Computed values

Task: estimate the r²SCAN result for Rh$_{5}$TiMg$_{2}$B$_{2}$ [P4/mbm, #127].
Answer: main component V$_{zz}$ of the EFG tensor at Mg -0.30 ×10²¹ V/m², asymmetry parameter of the electric field gradient at Mg 0.20, size of the Mg NMR quadrupolar coupling C$_{Q}$ 1.43 MHz, Mg NQR frequency ν$_{NQR}$ (highest line) 0.426 MHz, main component V$_{zz}$ of the EFG tensor at Ti -2.66 ×10²¹ V/m² and asymmetry parameter of the electric field gradient at Ti 0.00

Task: estimate the r²SCAN+rVV10 result for Ag$_{2}$SrSb$_{2}$ [P4/nmm, #129].
Answer: Ag 4d PDOS per atom integrated over occupied states 9.8, centre of gravity of the occupied Ag 4d states with respect to the Fermi energy -5.11 eV, Sb 5s PDOS per atom integrated over occupied states 1.8, centre of gravity of the occupied Sb 5s states with respect to the Fermi energy -9.46 eV, Sb 5p PDOS per atom integrated over occupied states 4.1 and centre of gravity of the occupied Sb 5p states with respect to the Fermi energy -2.92 eV

Q: What does r²SCAN give for Pd2Sn [P63/mmc]?
A: The main component V$_{zz}$ of the EFG tensor at Sn is 12.7 ×10²¹ V/m² and the asymmetry parameter of the electric field gradient at Sn is 0.00.

Q: What does r²SCAN give for delafossite ScCuO$_{2}$ [R$\bar{3}$m, #166]?
A: The mean Bader charge on copper atoms is 0.58 e, the mean Bader charge on scandium atoms is 2.09 e and the mean Bader charge on oxygen atoms is -1.34 e.